DFT results

rhombohedral BeK4As2 [No. 166]
functional: r2SCAN+rVV10
shear modulus: 8.1 GPa
modulus of elasticity in tension: 21.2 GPa
transverse contraction ratio: 0.31
theoretical density: 2.22 g/cm^3
modulus of hydrostatic compression: 18.2 GPa
universal elastic anisotropy (AU): 2.4

Mn6OF11 [C2]
functional: r2SCAN+U
NV (300 K): 1.4e+20 per cm³
energy separation to the next valence band of the same spin: 0.61 eV
energy offset to the valence-band maximum of the other spin channel: 0.70 eV